Computed values

Within r2SCAN+rVV10, CdZnSn₂O₆ (R3, No. 146) (R3 order with 54% unlike pairs) is found to have a theoretical band gap of 1.19 eV.
Sc4AlN5 (R-3m) was studied in LDA (VWN) (remark: doubtful: the gap is so narrow that the bands may be crossed or inverted), where its theoretical band gap equals 0.08 eV.
In the lab, CaF2 (Fm-3m) shows a band gap of 12.0 eV (approximate value). Within HSE06@PBE, fluorite calcium fluoride is found to have a theoretical band gap of 9.20 eV.
Experiment gives NbC (NaCl type, Fm-3m) a band gap of 0 eV (a metal, no gap). niobium monocarbide (P6̄m2, No. 187) was studied in PW91, where its theoretical band gap equals 0.00 eV.
MgCdZnO₃ (Cm, No. 8) was studied in HSE06@PBE, where its theoretical band gap equals 2.42 eV.
Within revPBE+SOC, Al₄PAs₂Sb (P3m1, No. 156) (on the lattice of Ga4PAs2Sb) is found to have a theoretical band gap of 0.40 eV.
Within DFT-HSE06, a 2D form of copper tungsten sulfide (+2% biaxial strain in its plane) is found to have a theoretical band gap of 2.27 eV.
Within HSE06@PBE, In₂Ga₂Se₃Te (P3m1, No. 156) is found to have a theoretical band gap of 0.82 eV.